crystal, symmetry, method, result
Bi2CoO5, C2/c, r²SCAN+U shifted to the HSE06 gap, n(589 nm) at 28° from c 2.00; real part of the refractive index at 589 nm with the electric field 61° off the a axis 2.57; RI at 589 nm (along b) 2.61
Li4Ni3Mn(PO4)4, Pm, r²SCAN+U shifted to the HSE06 gap, RI at 589 nm (along b) 1.71; n(589 nm) at 35° from c 1.72; real part of the refractive index at 589 nm with the electric field 35° off the a axis 1.73
(NH₃OH)C₃H₂O₂N₉, P1, r²SCAN+rVV10 shifted to the HSE06 gap, real part of the refractive index at 589 nm with the electric field 41° off the a axis 1.52; real part of the refractive index at 589 nm with the electric field 52° off the a axis 2.07; 589 nm refractive index along an indicatrix axis inclined at 45° to b 2.66
C11H16ClNO3, P-1, r²SCAN+rVV10 shifted to the HSE06 gap, "refractive index for 589 nm light polarised parallel to the a-axis 1.59; 589 nm refractive index along an indicatrix axis inclined at 14° to b 1.91; n (λ = 589 nm, E nearly ⊥ ab) 2.06"